Computed values

IrSi (Pm-3m, No. 221) by MACE-MPA-0 (machine-learned potential) (remark: without LO-TO splitting) → highest Γ-point phonon frequency 93 cm⁻¹
Ru8GeSi7 (R3, No. 146) by MACE-MPA-0 (machine-learned potential) → formation energy -0.61 eV/atom
HgPbSe2 (P4mm), at 2 GPa by r²SCAN+rVV10 (remark: doubtful) → N(E) within ~0.2 eV of E_F 0.277 states/eV per atom, mean carrier speed at the Fermi energy 7.105 10⁵ m/s
Pb3HfTi2O9 (P4mm, No. 99) by PBEsol (remark: doubtful: it relaxed to a cell whose proportions differ from the given one's by over 8%) → harmonic average of the effective mass of holes over crystal directions 0.486 m₀
Fe3TeO6 (R3, No. 146), +1.5% axial strain in the [0001] direction by PBE → magnetization M 0.41 μB/atom
Li4Ag2ZnGa (R3m, No. 160) by PBEsol → N(E) within ~0.2 eV of E_F 0.312 states/eV per atom
Heusler AuCuZn2 (Fm-3m) by PBEsol → N(E) within ~0.2 eV of E_F 0.237 states/eV per atom, mean carrier speed at the Fermi energy 13.73 10⁵ m/s
TiV3O8 (Cmmm, No. 65) by PW91 → magnetization M 0.25 μB/atom
SiGe (R-3m), +1% uniaxial strain along [11-20] by PBEsol → average volume per atom 21.6 Å³ per atom
L12 NbRu3 (Pm-3m), -2.4% biaxial strain in the (001) plane, other dimensions held by CHGNet 0.3.0 (machine-learned potential) → E_strained − E_unstrained 28.86 meV per atom, average in-plane stress (tensile positive) -13.79 GPa
HfZrTi2O8 (P-4m2, No. 115), (110)-plane biaxial strain: -0.8% by PBE → calculated smallest direct gap 2.461 eV
Ga5AlN2P4 (Cm) by MACE-MPA-0 (machine-learned potential) → Hill shear modulus 38.15 GPa, Young's modulus (Voigt–Reuss–Hill average) 98.16 GPa